crystal & space group & case & experiment & functional & result \\
\hline
Zn6Te5Se & P31m & - & - & MACE-MPA-0 (machine-learned potential) & lowest ω$_{opt}$(Γ) (< 0 if imaginary) 43.64 1/cm \\
Bi$_{2}$Te$_{2}$Se & #166 & ε$_{biax}$ = -3% in the (0001) plane & - & SevenNet-0+D3(BJ) (machine-learned potential) & lowest ω$_{opt}$(Γ) (< 0 if imaginary) 33.80 1/cm \\
Co$_{3}$PdPt$_{2}$ & #156 & - & - & MACE-MPA-0 (machine-learned potential) & lowest ω$_{opt}$(Γ) (< 0 if imaginary) 42.41 1/cm \\
SSeTe2Zn4 & P3m1 & - & - & MACE-MPA-0 (machine-learned potential) & lowest ω$_{opt}$(Γ) (< 0 if imaginary) 31.13 1/cm \\
Ca$_{3}$CTe & #221 & -2.25% uniaxial deformation along [001], cell otherwise fixed & - & GGA-PBEsol & lowest ω$_{opt}$(Γ) (< 0 if imaginary) 80.56 1/cm \\
Hf$_{3}$Si$_{3}$As$_{8}$ & #44 & - & - & PET-MAD-S 1.6 (machine-learned potential) & lowest ω$_{opt}$(Γ) (< 0 if imaginary) 31.02 1/cm \\
CuAu-ordered GaAlAs2 & P-4m2 & +1% biaxial strain in the (001) plane & - & DFT-LDA & lowest ω$_{opt}$(Γ) (< 0 if imaginary) 83.20 1/cm \\
Zn$_{2}$GeP$_{2}$Br$_{2}$ & #5 & - & - & PET-OMat-S+D3(BJ) (machine-learned potential) & lowest ω$_{opt}$(Γ) (< 0 if imaginary) 68.53 1/cm \\
half-Heusler LiZnAs & - & - & - & MACE-MPA-0 (machine-learned potential) & lowest ω$_{opt}$(Γ) (< 0 if imaginary) 162.7 1/cm \\
Cu$_{4}$SnSb$_{10}$ & #160 & - & - & DFT-LDA & lowest ω$_{opt}$(Γ) (< 0 if imaginary) 10.09 1/cm \\
CaH$_{2}$O$_{2}$ & - & nanosheet & - & MACE-MPA-0 (machine-learned potential) & lowest ω$_{opt}$(Γ) (< 0 if imaginary) 250.5 1/cm \\
Zn$_{8}$S$_{3}$Se$_{3}$Te$_{2}$ & #156 & - & - & PET-OMat-S (machine-learned potential) & lowest ω$_{opt}$(Γ) (< 0 if imaginary) 21.82 1/cm \\
Ba$_{8}$Pb$_{2}$AsP & #38 & - & - & MACE-MPA-0 (machine-learned potential) & lowest ω$_{opt}$(Γ) (< 0 if imaginary) -35.16 1/cm \\
In2O & Pn-3m & - & - & GGA-PBE & lowest ω$_{opt}$(Γ) (< 0 if imaginary) -87.28 1/cm \\
alpha-CsCl & Pm-3m & -0.75% biaxial strain in the (111) plane & unstrained CsCl (Pm-3m): electronic permittivity = 2.62 (optical frequencies) & GGA-PBE & lowest ω$_{opt}$(Γ) (< 0 if imaginary) 71.21 1/cm; mean high-frequency relative permittivity 2.762 \\
Fe$_{2}$PdPtNi$_{4}$ & #25 & - & - & PET-OMat-S (machine-learned potential) & lowest ω$_{opt}$(Γ) (< 0 if imaginary) 104.5 1/cm \\
Ag$_{2}$S & #63 & ε$_{biax}$ = +1.2% in the (100) plane & - & GGA-PBEsol & lowest ω$_{opt}$(Γ) (< 0 if imaginary) 25.12 1/cm \\
In$_{2}$AlAs$_{3}$ & #119 & -3% uniaxial strain parallel to [110] & - & GGA-PBEsol & lowest ω$_{opt}$(Γ) (< 0 if imaginary) 41.50 1/cm \\
Al4PSb3 & Pmm2 & - & - & GGA-PBEsol & lowest ω$_{opt}$(Γ) (< 0 if imaginary) 56.20 1/cm \\
Co$_{3}$PtSi$_{4}$ & #146 & - & - & GFN1-xTB (tight binding) & lowest ω$_{opt}$(Γ) (< 0 if imaginary) 92.99 1/cm \\
Cd$_{2}$HgS$_{3}$ & #44 & ε$_{biax}$ = -2.25% in the (001) plane & - & Stillinger-Weber (force field) & lowest ω$_{opt}$(Γ) (< 0 if imaginary) 85.56 1/cm \\
C & - & nanosheet & - & GGA-PBE & lowest ω$_{opt}$(Γ) (< 0 if imaginary) 870.6 1/cm \\
MgCuO2 & P3m1 & - & - & SevenNet-0 (machine-learned potential) & lowest ω$_{opt}$(Γ) (< 0 if imaginary) 50.15 1/cm \\
tetragonal ZrOS & P4/nmm & - & - & DFT-LDA & lowest ω$_{opt}$(Γ) (< 0 if imaginary) 175.5 1/cm \\